Simulation summary

r²SCAN predicts that NiPdGe<sub>2</sub> (#31) ((001) plane strained biaxially by -3%) has a maximum distance from Ni to its first-shell neighbors of 2.962 Å and a strain perpendicular to the (001) plane of 3.591 %.